[ωB97M-V//ωB97X-D3(BJ)] gas-phase dissociative ionization e⁻ + PtHMe3 → PtMe3⁺ + H + 2 e⁻ (remark: not checked against measurements): minimum energy thermochemically required for the reaction at 0 K = 8.90 eV
[transition-state theory on r²SCAN-D4//PBE0-D3(BJ) with Lindemann falloff] gas-phase reaction Si(CH3)3(OCH(CH2N(CH3)2)(CH3)) → CH3N(CH3)CH2CHCH2 + Si(CH3)3(OH) (remark: the same calculation in ωB97M-V missed its lab check on main-group rates): log10 of the first-order rate constant in s⁻¹ at 300 °C under 100 Pa of N₂ = -8.2
[RPBE//rev-vdW-DF2] *RuOF₄ + *Zn → *RuOF₃ + *ZnF on Ru(0001) (remark: this method puts whole depositions too far uphill): surface reaction energy ΔE, each adsorbate in its own cell = -1.02 eV
[LAK on r²SCAN geometries] crystalline InGaZnO₄ (R3m) at a substitutional Ce doping level of 3.1×10²¹/cm³ (In-site fraction 25%), crystal with Ga and Zn in separate layers, periodic array of neutral dopants, at the undoped r2SCAN lattice, no spin-orbit coupling (remark: not checked against measurements; dopant states pin the Fermi level, so the carrier count is an estimate): mean energy of the minority-spin Ce f level in the conduction band (above the valence band edge) = 5.27 eV, bottom of the minority-spin Ce f level in the conduction band (above the valence band edge) = 5.04 eV, top of the minority-spin Ce f level in the conduction band (above the valence band edge) = 5.78 eV, filling of the minority-spin Ce f level in the conduction band = 0.0 %, share on Ce of the minority-spin Ce f level in the conduction band = 90 %
[r²SCAN+rVV10//rev-vdW-DF2] adsorbed Al(C₂H₅)Cl on Al-terminated RuAl(100) (remark: the same calculation in rev-vdW-DF2 missed its lab check): ΔE_form (ref. Al(s), CH₄(g), HCl(g), H₂(g)) = -0.49 eV
[optB88-vdW//rev-vdW-DF2] N₂ adsorbed on RhSi(011) (MnP type, b < a < c setting) with Si termination (remark: the same calculation in rev-vdW-DF2 missed its lab check): adsorption energy E_ads (negative = bound) = -0.15 eV, formation energy relative to NH₃(g) and H₂(g) = 1.40 eV
[r²SCAN-D4//rev-vdW-DF2] gaseous Ga2(C2H7N2)2(Me)4 in the saturated vapor over solid Ga2(C2H7N2)2(Me)4 (C2H7N2 has SMILES CN(C)[NH-]), molecular crystal, space group P-1, 1 formula unit per primitive cell (remark: the same calculation in rev-vdW-DF2 missed its lab check on differences between like compounds; melting and decomposition are ignored; this method overstates metal-organics' vapor pressures, on average over tenfold): mole fraction x at the 1 Torr vapor-pressure temperature = 1
[DFT (PBEsol)] Au [Fm-3m], jump of one solute Mg atom into a neighboring Au vacancy, 2.92 Å jump with fractional vector 0, 0.5, 0.5 (remark: not checked against measurements): migration energy Em = 0.49 eV
[transition-state theory on rev-vdW-DF2//r²SCAN+rVV10] amorphous Si₃N₄ with 4.3×10¹⁴ cm⁻² NH₂ and 4.3×10¹⁴ cm⁻² NH, tricarbonyl(trimethylenemethane)ruthenium adsorbed on a full inhibitor layer of benzoic acid (bound by PhCOOH + NH2* → C7H5O2* + NH3; 4.3 per nm²), less one molecule per cell,, 1.16 nm² cell, gas at 10 Pa (remark: not checked against measurements; one patch of a glass that a learned potential made; the slab has a lower form; with estimated vibrations): log10 θ_mol,eq (fractional, non-reactive) at 250 °C = -9.8
[rev-vdW-DF2] reaction CCCC* → 2 C2* on Al-terminated θ-CuAl2(001) (remark: not checked against measurements): surface reaction energy ΔE, each adsorbate in its own cell = 0.01 eV
[LAK on r²SCAN geometries] non-crystalline In–Ga–Zn oxide with [In]:[Ga]:[Zn] = 3:2:1, O atom (bonded to 3 In and 1 Ga; 3.94 Å from the defect) at an O vacancy holding one H (charge +1; as H on metal; the missing O was bonded to 3 In and 1 Ga; nearest metals Ga at 2.1 Å, In at 2.2 Å, In at 2.3 Å, In at 2.6 Å and Zn at 3.6 Å) (remark: such values missed their lab check; a learned potential made the glass): oxygen-17 quadrupolar coupling C_Q = 2.09 MHz
[RPBE//rev-vdW-DF2] splitting of molecularly adsorbed H₂ into 2 H adatoms on Al/Ni-terminated NiAl(110) (remark: DFT didn't follow the whole path): barrier height from the adsorbed reactant to the transition state = 0.38 eV, ETS relative to the gas-phase reactant = 0.39 eV
[DFT (r2SCAN)] hexagonal SiC [P6₃mc, hexagonal], As_Si at the Si core of the basal-plane 30° Shockley partial dislocation, 4H polytype, Burgers vector 1/3⟨1-100⟩, line along ⟨11-20⟩, glide plane (0001), core structure: glide set, with its core atoms paired along the line, one defect per 12.3 Å of line: distance between arsenic and its closest atom in the bulk, charge +1 = 1.92 Å, Löwdin charge of As in the bulk, charge state +1 = 1.20 e
[PBEsol ΔSCF on r²SCAN+rVV10 geometries] amorphous SiO₂ after drying, with 1.4 free OH/nm² and exposed, strained Si centers, C atom (in C3H8N; bonded to 3 H and N) of reacted Zr(NEtMe)4 (split into C9H24N3Zr (on O and Si) and C3H8N (on Si)), coverage 0.69 per nm² (remark: not checked against measurements; one small patch, and a learned potential made the glass; the surface is metastable, as it has a lower form; other products may be lower): C 1s core-level shift with respect to C bound to 3 H and N in gaseous Zr(NEtMe)4 = -0.52 eV
[r²SCAN+rVV10] wurtzite AlN doped with 33.3% Lu on the cation sites, (0001) film at -3% biaxial strain, one quasi-random Al32Lu16N48 cell (remark: this method missed its lab check): optical dielectric constant normal to the c-axis = 5.05, optical dielectric constant along the c-axis = 5.17
[HSE06 on r²SCAN geometries] In-Zn-O in the amorphous phase (In:Zn at. ratio 1:1), In atom (bonded to 6 O; 3.73 Å from the defect) at an O vacancy holding one H (charge +1; as H on metal; the missing O was bonded to 4 In; nearest metals In at 2.1 Å, In at 2.1 Å, In at 2.4 Å, In at 2.5 Å and In at 3.6 Å) (remark: such values missed their lab check, which had only other elements; a learned potential made the glass): C_Q(¹¹⁵In) = 167 MHz